Computed values

crystal; symmetry; system; theory; result
monoclinic Pb₃SnS₄; P2₁/m; Li_Pb (site 2 of 3), 1/12 substitution; rev-vdW-DF2; calculated gap between filled and empty levels 0.000 eV
trigonal ordered In₀.₅Ga₀.₅S₀.₇₅Te₀.₂₅; P3m1; Br_S (site 1 of 3), 1/12 substitution; TASK; calculated gap between filled and empty levels 0.000 eV
CdHg5Te6; P1; -; r2SCAN; calculated gap between filled and empty levels 0.000 eV
InSn2Br5; Fmmm; Pb substituting for In, 1 in 4; r²SCAN0; "calculated gap between filled and empty levels 0.000 eV; largest spin moment on one atom 0.073 μB"
monoclinic GeSi₅; P2; neutral V_Si (site 5 of 5), simulation box of 48 atoms; HSE06; calculated gap between filled and empty levels 0.140 eV
B20 RuGe; P2₁3; -; PBEsol; calculated gap between filled and empty levels 0.141 eV
tetragonal FrAuCl₃; I4/mmm; S_Cl (site 1 of 2), 1/24 substitution; PBEsol; calculated gap between filled and empty levels 0.000 eV
trigonal ordered In₀.₅Ga₀.₅P₀.₃₇₅As₀.₆₂₅; P3m1; S_P (next to 3 Ga and 1 In), 1/9 substitution; HSE06; calculated gap between filled and empty levels 0.000 eV
orthorhombic BeHg₃Se₂Te₂; Pmm2; Br_Se (next to 4 Hg), 1/8 substitution; LDA; calculated gap between filled and empty levels 0.000 eV
monoclinic Mg₈Si₈SeO₂₃; Pm; -; AM05; calculated gap between filled and empty levels 3.915 eV
tetragonal CaMgSn; P4/nmm; Bi_Sn, 1/8 substitution; r2SCAN; calculated gap between filled and empty levels 0.000 eV
orthorhombic ordered In₀.₅Ga₀.₅P₀.₇₅As₀.₂₅; Amm2; neutral P_In, simulation box of 32 atoms; TASK; calculated gap between filled and empty levels 0.490 eV
TlCoB2O6; R-3; neutral O vacancy, 30-atom cell; DSH; "calculated gap between filled and empty levels 2.632 eV; net spin moment of the cell 10 μB; largest spin moment on one atom 3.366 μB"
double perovskite Sr₂AlTaO₆; Fm-3m; vanadium dopant on an aluminum site, 1/4 substitution; HSE06; "calculated gap between filled and empty levels 2.209 eV; net spin moment of the cell 2 μB; largest spin moment on one atom 1.777 μB"
triclinic SbI₃Cl₈; P-1; Se_I (next to 2 I), 16.7% Se doping; HSE06@PBE; "calculated gap between filled and empty levels 0.705 eV; net spin moment of the cell 1 μB; largest spin moment on one atom 0.167 μB"
rhombohedral Ga₃AlB₃N₇; R3m; O_N (site 7 of 7), 14.3% O doping; B1WC; "calculated gap between filled and empty levels 0.706 eV; net spin moment of the cell 1 μB; largest spin moment on one atom 0.202 μB"
In6AlAs6Sb; R3m; -; TM; calculated gap between filled and empty levels 0.000 eV
tetragonal Cd₂HgSTe₂; I-4m2; Br_S, 1/5 substitution; PBEsol; calculated gap between filled and empty levels 0.000 eV
monoclinic ordered Cd₀.₁₂₅Zn₀.₈₇₅S₀.₇₅Se₀.₂₅; Cm; As_S (site 1 of 6), 1/12 substitution; HSE06; calculated gap between filled and empty levels 0.000 eV
cubic VWMoMn; F-43m; -; LDA; calculated gap between filled and empty levels 0.000 eV
orthorhombic InGa₂P₂Sb; Imm2; Ge_P (next to 4 Ga), 1/10 substitution; optPBE-vdW; calculated gap between filled and empty levels 0.000 eV
trigonal ordered W₀.₇₅Mo₀.₂₅S₁.₂₅Te₀.₇₅; P3m1; Se_Te (site 1 of 3), 1/9 substitution; HSE12s+SOC; calculated gap between filled and empty levels 0.041 eV
CuC3NH4I; -; neutral H vacancy (site 4 of 4) in a sheet, 40-atom cell; HSE06; "calculated gap between filled and empty levels 1.305 eV; net spin moment of the cell 1 μB; largest spin moment on one atom 0.128 μB"
Cs2GeAs2; Ibam; Ba substituting for Cs, 12.5% Ba; r2SCAN; calculated gap between filled and empty levels 0.122 eV